We ran r2SCAN+rVV10 on a freestanding HfO2 membrane with (011) faces and 3 cation layers, derived from the centrosymmetric Pbcn polymorph (Miller indices referred to a 4.9 × 5.7 × 5.2 Å cell, clean surface) (remark: not checked against measurements; it may have no barrier to the lower form; only metastable; the k-mesh can miss a band edge) and found that its electron affinity (from the bulk band edge, face with the higher vacuum level) is 1.76 eV and its electron affinity (from the bulk band edge, face with the lower vacuum level) is 1.62 eV.

When a substrate-free TiO2 film (tetragonal rutile, P42/mnm) with (001) orientation and 10 layers of cations (2×2 lateral cell, per face 2 × 3 O taken out and 2 × 2 N put in their place, per 84 Å² cell) is calculated with r2SCAN+rVV10 (remark: not checked against measurements; the k-mesh can miss a band edge), the electron affinity (from the bulk band edge, face with the higher vacuum level) is 4.10 eV and the electron affinity (from the bulk band edge, face with the lower vacuum level) is 3.68 eV.

We ran HSE06 on r2SCAN+rVV10 geometries on a free-standing (010) film of 6 cation layers cut from monoclinic (P21/c) Hf0.5Zr0.5O2 (Hf and Zr in alternate planes, with 1 × (3 O replaced by 2 N) on each face per 27 Å² cell) (remark: not checked against measurements; the k-mesh can miss a band edge) and found that its electron affinity (from the bulk band edge, face with the higher vacuum level) is 1.47 eV.

We ran one-shot HSE06 on r2SCAN+rVV10 orbitals and geometries on an unsupported (-111) nanosheet comprising 6 cationic layers of m-HfO2 (P21/c) (Hf-site Gd doping in the second metal layer, 2 Gd and 1 vacant O site per 44 Å² of film, uncapped) (remark: not checked against measurements; includes a move of the O vacancy to the surface; the k-mesh can miss a band edge; 4f levels left out) and found that its electron affinity (face near the dopants) is 1.76 eV.

When an unsupported (010) nanosheet comprising 5 cationic layers of m-ZrO2 (P21/c) (unpassivated) is calculated with HSE06 on r2SCAN+rVV10 geometries (remark: not checked against measurements; the k-mesh can miss a band edge), the electron affinity (from the bulk band edge, mean of both faces) is 3.59 eV.